Computed values

tetragonal LiCeOSe in P4/nmm by DFT (r2SCAN) => nearest neighbours (Ce–O) 2.35 Å, nearest neighbours (Li–Se) 2.55 Å
triclinic CaVO3 in P-1 by r²SCAN+U => hole mass (at 44° from b) 3.8 m_e, hole mass (at 45° from a) 4.5 m_e, hole mass (at 11° from the normal to the ab plane) 5.5 m_e
cubic Ba2PaIrO6 in Fm-3m by hybrid DFT (HSE06) => calculated least direct gap 3.15 eV, calculated band gap with spin-orbit coupling 2.88 eV, calculated least direct gap with spin-orbit coupling 2.88 eV
orthorhombic VRuIr in Cmcm by DFT (r2SCAN) => energy of formation -0.3 eV per atom